formula, space group, functional, shear modulus G [GPa], Young's modulus of elasticity [GPa]
tetragonal U₂RhC₂, #139, r2SCAN meta-GGA, 55, 149
monoclinic Na₂ZrTe₃, #12, r2SCAN meta-GGA, 18, 45
Mg2GaSbN4, Pmn21, r2SCAN meta-GGA, 75, 191
tetragonal CoRu₄Si, #123, r2SCAN meta-GGA, 142, 365
rhombohedral PbSnTe₂, #166, r2SCAN+rVV10, 30, 73
Y2ZrN3, P-3m1, r2SCAN meta-GGA, 147, 354
HfZnAl2, P4/mmm, r2SCAN meta-GGA, 86, 208
rhombohedral KScS₂, #166, r2SCAN+rVV10, 36, 89